According to r2SCAN+rVV10 on rescaled rev-vdW-DF2 geometries, the (112) slab of tetragonal MoSi2 with one Ni atom substituted at the Mo site 5.0 Å below its Si-terminated surface (remark: the same calculation in rev-vdW-DF2 missed its lab check on pure metals) has an E_sub (Ni replacing Mo, vs. solid Mo and FM solid Ni) of 2.15 eV.

According to BEEF-vdW on rescaled rev-vdW-DF2 geometries, a single Mg_Si defect in the first atomic layer of Co/Si-terminated CoSi(100) (remark: the same calculation in rev-vdW-DF2 missed its lab check on pure metals; the clean slab may be magnetic) has an E_f(Mg_Si) with respect to solid Mg and Si of 0.76 eV.

At the BEEF-vdW on rescaled rev-vdW-DF2 geometries level, Hf in place of one Si atom 2.6 Å below the Si-terminated MnP-type RhSi(011) surface (axes b < a < c) (remark: the same calculation in rev-vdW-DF2 missed its lab check on pure metals) shows an E_f(Hf_Si) with respect to solid Hf and Si of 0.21 eV.

At the r2SCAN+rVV10 on rescaled rev-vdW-DF2 geometries level, Ir in place of one Si atom 4.4 Å below the Si-terminated C54-TiSi2(111) surface (axes a < b < c) (remark: the same calculation in rev-vdW-DF2 missed its lab check on pure metals; the clean surface is partly reconstructed) shows an E_f(Ir_Si) with respect to solid Ir and Si of 0.50 eV.

At the BEEF-vdW on rescaled rev-vdW-DF2 geometries level, Mn in place of one W atom in the top plane of the W(110) surface (remark: the same calculation in rev-vdW-DF2 missed its lab check on pure metals) shows an E_f(Mn_W) referenced to a free Mn atom and solid W of -3.38 eV and a segregation energy relative to the equivalent site 4.4 Å below the surface (negative if this site is favored) of -0.61 eV.

At the rev-vdW-DF2 level, one C dopant at a first-layer Ta lattice site of the Ta(110) slab (structural relaxation displaces carbon from the site) (remark: this method missed its lab check on pure metals) shows an E_sub (C from CH4(g) − 2 H2(g), Ta to Ta(s)) of 1.38 eV and a segregation energy relative to the equivalent site 4.6 Å below the surface (negative if this site is favored) of -1.52 eV.

At the rev-vdW-DF2 level, Si in place of one Mo atom in the top plane of the Mo(110) surface (remark: this method missed its lab check on pure metals) shows an E_f(Si_Mo) with respect to solid Si and Mo of -1.53 eV and a segregation energy relative to the equivalent site 4.4 Å below the surface (negative if this site is favored) of -1.08 eV.

According to rev-vdW-DF2, the Sc-terminated ScSi(010) surface with one Sc atom at 4.8 Å depth replaced by F (axes c < a < b, F relaxes off the site) (remark: this method missed its lab check on pure metals) has an E_sub (F from HF(g) − ½H2(g), Sc to Sc(s)) of 2.37 eV.

At the rev-vdW-DF2 level, Hf in place of one Si atom 0.3 Å below the Ni/Si-terminated NiSi(111) surface (axes b < a < c) (remark: this method missed its lab check on pure metals) shows an E_f(Hf_Si) with respect to solid Hf and Si of -0.21 eV and a segregation energy relative to the equivalent site 4.9 Å below the surface (negative if this site is favored) of -0.73 eV.

At the r2SCAN+rVV10 on rescaled rev-vdW-DF2 geometries level, Al/Co-terminated CoAl(110) with one Al atom 2.1 Å below the surface replaced by C (structural relaxation displaces carbon from the site) (remark: the same calculation in rev-vdW-DF2 missed its lab check on pure metals; the slab may have a lower magnetic state) shows an E_sub (C from CH4(g) − 2 H2(g), Al to Al(s)) of 4.47 eV and a segregation energy relative to the equivalent site 4.1 Å below the surface (negative if this site is favored) of -1.04 eV.

According to RPBE on rescaled rev-vdW-DF2 geometries, Pt in place of one Rh atom 4.3 Å below the Rh(111) surface (remark: the same calculation in rev-vdW-DF2 missed its lab check on pure metals) has an E_f(Pt_Rh) with respect to solid Pt and Rh of -0.07 eV.

According to r2SCAN+rVV10 on rescaled rev-vdW-DF2 geometries, Si-terminated ZrSi2(021) with one Zr atom 1.1 Å below the surface replaced by F (axes c < a < b, F relaxes off the site) (remark: the same calculation in rev-vdW-DF2 missed its lab check on pure metals; metastable, as the impurity lies over 1 eV lower away from the site) has an E_sub (F from HF(g) − ½H2(g), Zr to Zr(s)) of 4.45 eV and a segregation energy relative to the equivalent site 4.6 Å below the surface (negative if this site is favored) of -0.36 eV.